At the one-shot HSE06 on r2SCAN+rVV10 orbitals and geometries level, a freestanding (011)-oriented HfO<sub>2</sub> thin film 8 cation layers thick, cut from the ferroelectric orthorhombic Pca2_1 phase (polar axis along c, 3 HCl adsorbed on each surface per 37 Å² cell) (remark: not checked against measurements; the bare film is only metastable; it may have no barrier to the lower form; some molecules are loosely bound and turn easily; sensitive to the arrangement of H; only metastable) shows a change in ionization potential relative to the bare film (from the bulk VBM, averaged over both surfaces) of 1.71 eV.